Computed values

- Zn7S4Se3 (space group R3), I substituting for Se, 1 in 6: hybrid DFT (HSE06) (remark: doubtful: it includes the strain energy of another functional's geometry) substitution energy 2.70 eV
- Sr₂AlNbO₆ (space group Fm-3m, No. 225), Zr_Nb, 1 in 4: MS1 (remark: doubtful: it includes the strain energy of another functional's geometry) substitution energy 0.66 eV